Calculated properties

Compound	Symmetry	Case	Theory	Remark	Result
reaction ScCp2* + AlH3Cl* → ScHCp2* + AlH2Cl* on Al/Sc-terminated Al3Sc(111)	-	-	RPBE//rev-vdW-DF2	only an estimate, as no saddle converged	energy barrier measured from the isolated adsorbed reactants 0.18 eV
(0001)-oriented β-Si₃N₄ with 6.0 NH₂ and 6.0 NH surface species per nm²	-	loss peak (mostly the N-H stretch of hydrogen-bonded NH2 bonded to two Si) in the infrared difference spectrum (after less before, reacting groups only, field normal to the surface, 20 cm-1 line width) of the step N-MoF5* + NH3 → N-MoF4(NH2)* + HF (earlier: MoF6 binds at N-H and loses F as HF; one surface proton had also moved), computational cell 1.5 nm² in area	r²SCAN+rVV10	not checked against measurements; the product may have lower forms	IR intensity loss per cell (equivalent single line of the same peak height) 150 km/mol
gaseous titanium tetrafluoride (TiF4)	-	Ti atom (bonded to 4 F), free molecule	r²SCAN ΔSCF on r²SCAN+rVV10 geometries	less sure for a transition metal in a compound	titanium 2p3/2 core-electron binding energy shift (ΔCEBE) from Ti bonded to 4 Cl in gaseous TiCl₄ 2.41 eV; Ti 2p3/2 initial-state shift vs. Ti bound to 4 Cl in TiCl₄(g) 0.50 eV; Ti 2p3/2 BE shift due to final-state effects, referenced to Ti with 4 bonded Cl neighbors in TiCl₄ vapor 1.91 eV
5-layer stack of WS2 in AbA CaC AbA BcB CaC stacking	-	registry given bottom first, anions in caps	r²SCAN+rVV10	-	interlayer spacing between layers 1 and 2 from the bottom (nearest atomic planes) 3.131 angstrom; interlayer spacing between layers 2 and 3 from the bottom (nearest atomic planes) 3.120 angstrom; interlayer spacing between layers 3 and 4 from the bottom (nearest atomic planes) 3.119 angstrom; interlayer spacing between layers 4 and 5 from the bottom (nearest atomic planes) 3.129 angstrom
bcc Mo	-	Fe_Mo	r2SCAN	the same calculation in PBEsol missed its lab check	relaxation volume -2.9 Å³; biaxial strain coefficient of the formation energy, (110) plane, tensile strain positive 54 meV/%; strain derivative of the defect formation energy under uniaxial tension along [100] 25 meV/%
amorphous Al2O3 with 7.2 OH per nm²	-	MoO2Cl2 adsorbed on a full inhibitor layer of 1,2,4-triazole (bound by triazole + OH* → C2H2N3* + H2O; 2.7 per nm²), less one molecule per cell,, 1.11 nm² cell, gas at 10 Pa	transition-state theory on ωB97M-V//r²SCAN+rVV10	not checked against measurements; one patch of a glass that a learned potential made; the slab has a lower form; with estimated vibrations	log10 of the equilibrium fractional coverage by the intact molecule at 400 °C, ignoring reactions -2.2
a-HfO₂ with OH coverage of 6.7 nm⁻²	-	C atom (bonded to H and 2 C; one of 4 alike) of intact adsorbed benzotriazole, surface coverage 0.84 nm⁻²	r²SCAN on r²SCAN+rVV10 geometries	one small patch, and a learned potential made the glass	initial-state Bader charge of C (no core hole) -0.08 e; C Bader charge (core-hole state, incl. hole charge) -1.23 e; number of electrons gained by the adsorbate on core-hole formation from Bader analysis, which overestimates the charge transfer 0.13; CLS_max − CLS_min for C 1s over like atoms (initial state) 0.32 eV
gaseous FeCpH⁺	-	quartet, rearranged, cation of: (cyclopentadienyl)hydridoiron	ωB97X-D3(BJ)	-	minimum Fe-C distance 2.135 angstrom; minimum Fe-H distance 2.540 angstrom
first transition state in the aqueous cleavage of the Si-O bond of Si(C3H7)(OH)2-OSiH3 (a cluster model of a low-k film or a silane's monolayer) by HF	-	3 further explicit waters, etchant at 1 mol/L, associative path; at this point: Si-F forms and H transfer	ωB97M-V/SMD//B3LYP-D4	-	Wiberg bond index of the Si–O bond to the leaving group 0.61; IAO net charge q(Si) of the central atom 1.81 e; q_IAO(leaving O) -1.04 e; Wiberg bond index of the forming Si–F bond 0.23
thermal ALD of Rh on Rh(211) from [RhCl(CO)2]2, then NH3	-	doses: 10 Pa for 2 s then 100 Pa for 10 s, with 5 s purges	a mean-field microkinetic model on optB88-vdW//rev-vdW-DF2 (worse than guessing on published processes)	this model missed its lab check; every site acts as a step edge in the model; the model has no sink for the precursor's carbon, so any that stays limits growth; self-limited growth	net growth per cycle (GPC) of Rh at 200 °C 3.8 atoms/nm²
aqueous cleavage of the Si-O bond of Si(CH2Cl)(OH)2-OSiH3 (a cluster model of a low-k film or a silane's monolayer) by acid hydrolysis with H3O⁺	-	associative attack at 1 molar etchant, with 3 more water molecules included explicitly	LC-ωPBE-D3(BJ)/SMD//B3LYP-D4	this method missed its lab check; probably too high, as the hydronium must stay beside the bond	effective activation Gibbs energy at 25 °C (maximum rise above the lowest preceding minimum, reactants included) 93.6 kJ/mol; common logarithm of the transition-state theory (TST) rate per bond per second in 1 molar etchant at 25 °C -3.6
Mo substituting for Si at the asymmetric 60° grain boundary (-9 3 4)/(-5 -1 20) in C11b MoSi2	-	energetically preferred among the arrangements tried, N_antisite/A = 1.66 nm⁻²	RPBE	not checked against measurements; a lower structure may exist	mean segregation energy E_seg per antisite atom referenced to a substitutional site in bulk MoSi₂ (negative = favorable) -3.54 eV
charge-compensated Mg-doped tetragonal Hf₀.₅Zr₀.₅O₂ (P42/nmc) with Mg on 3.12% of cation sites and vacancies on 1.56% of O sites	-	-3% biaxial strain relative to the polar phase's (111) plane, lowest-energy orientation for this phase, one Zr₁₆Hf₁₅MgO₆₃ SQS cell	HSE06 on r²SCAN+rVV10 geometries	not checked against measurements; the tetragonal cell is distorted, and is tetragonal only on average	energy of the highest filled state with respect to the polar Pca2_1 film's, with the anions as the alignment reference -0.05 eV; CBM position referenced to the CBM of the polar Pca21 film, using anion alignment 0.01 eV
OsAl	Pm-3m	H trapped at a vacancy of Al	RPBE on rescaled r²SCAN geometries	not checked against measurements; the lone vacancy reconstructs, with one Os atom moved from its own site to a site of Al	log10 of the vacancy concentration per host atom required to trap 50% of the H at 100 °C -11.8; log10 of the vacancy concentration per host atom required to trap 50% of the H at 400 °C -6.5; log10 of the vacancy concentration per host atom required to trap 50% of the H at 800 °C -4.1
Cl on O's site in amorphous In-Zn oxide (In:Zn = 1:1)	-	at an O site originally bonded to Zn at 1.96 Å, In at 2.09 Å, In at 2.14 Å, Zn at 2.22 Å	HSE06	a learned potential made the glass; not checked against measurements; one site in one model	energy of reaction of ½Cl₂ with the oxygen vacancy of charge 0 to give a filled site of charge +1 (Fermi level at the bottom of the conduction band, negative if energetically favourable) -2.32 eV; energy of reaction of ½Cl₂ with the oxygen vacancy of charge +2 to give a filled site of charge +1 (Fermi level at the bottom of the conduction band, negative if energetically favourable) -1.55 eV
reaction SiCl* → Cl* + Si* on Sc/Si-terminated ScSi(010) (axes c < a < b)	-	-	optB88-vdW//rev-vdW-DF2	the same calculation in rev-vdW-DF2 missed its lab check; a bond is so stretched that an adsorbate may be little more than its pieces	forward barrier Ea,fwd, referenced to the adsorbed reactant 0.00 eV
amorphous SiO₂ with 4.1×10¹⁴ OH/cm²	-	reaction O-H* + Ru(PhEt)(Et-chd) → O-Ru(PhEt)(Et-chd·H)* (Ru(PhEt)(Et-chd) = (1-ethyl-1,4-cyclohexadiene)(ethylbenzene)ruthenium) at a full inhibitor layer of (dimethylamino)trimethylsilane (bound by SiMe3(NMe2) + H* → SiC3H9* + C2H7N; 2.8 per nm²), less one molecule per cell,, 1.45 nm² of surface per supercell	optB88-vdW//r²SCAN+rVV10	not checked against measurements; one patch of a glass that a learned potential made; the slab has a lower form	reaction energy to the adsorbed products, relative to the separated reactants -0.47 eV
acid ionization of [MoO₂(H₃SiO₄)₂(H₂O)₂] to [MoO₂(H₃SiO₄)₂(OH)]⁻ and H⁺ with loss of H₂O in aqueous solution	-	ligand, in any protonation state: silicate	r²SCAN-D4/SMD//B3LYP-D4 with 12 explicit outer waters	the same calculation in ωB97M-V/SMD missed its lab check; the method's mean absolute error on like measurements is 2.6 log units	pKa (25 °C) 4.4
gas-phase reaction BH3 → BH + H2	-	-	transition-state theory on ωB97M-V with Lindemann falloff	this method missed its lab check on main-group rates	log10 of the rate constant in s⁻¹ at 300 °C in 100 Pa of N₂ -21.5
bare copper(111)	-	reaction OctSH → C8H17S* + H* (by S-H scission; OctSH = 1-octanethiol), 1.48 nm² of surface per supercell	rev-vdW-DF2//r²SCAN+rVV10	r2SCAN+rVV10 missed its lab check on barriers	Ea from the adsorbed state 0.55 eV; ETS relative to the separated reactants -0.74 eV
4H-SiC	-	Cᵢ, 4H polytype, charge -1, spin 1/2, about Cs symmetry, nucleus: C with 1 C at 1.43 Å and 3 Si at 1.78 to 2.03 Å, part of the defect, 1.43 Å from the atom with the most spin	HSE06	-	smallest-magnitude principal value of the ¹³C hyperfine tensor 16.2 MHz; principal ¹³C hyperfine coupling constant of intermediate magnitude -16.5 MHz; largest-magnitude principal value of the ¹³C hyperfine tensor -19.2 MHz; core spin-polarisation contribution to the ¹³C Fermi contact term -11.4 MHz
reaction 9 CoSi2(s) + Co(tmeda)Cl2(g) → 1/2 Si3N4(s) + 10 CoSi(s) + 6 SiC(s) + 1/2 SiCl4(g) + 8 H2(g)	-	tmeda: tetramethylethylenediamine	optB88-vdW//rev-vdW-DF2	this method missed its lab check, putting depositions too far uphill	reaction energy without zero-point or thermal corrections -6.10 eV; reaction free energy at 200 °C with each gas at 1 bar -11.55 eV; reaction free energy at 300 °C with each gas at 1 bar -12.32 eV; reaction free energy at 400 °C with each gas at 1 bar -13.10 eV
amorphous 1:3:2 indium-gallium-zinc oxide	-	Zn atom (bonded to 4 O; 3.19 Å from the defect) at an O vacancy holding one H (charge -1; as H on metal; the missing O was bonded to 1 In, 1 Ga and 1 Zn; nearest metals Zn at 1.8 Å, In at 2.3 Å, Ga at 2.8 Å, Zn at 3.2 Å and Ga at 3.5 Å)	HSE06 on r²SCAN geometries	such values missed their lab check; a learned potential made the glass; metals trap two of the electrons, and in HSE06 such forms are almost never as stable as charge +1; includes a lasting rearrangement of the glass	⁶⁷Zn C_Q 17.3 MHz
Pt substituting for one Al atom at a depth of 4.0 Å in Al-terminated Al₃Ti(110)	-	Pt does not stay on-site when relaxed	rev-vdW-DF2	this method missed its lab check on pure metals	E_f(Pt_Al) with respect to solid Pt and Al -0.05 eV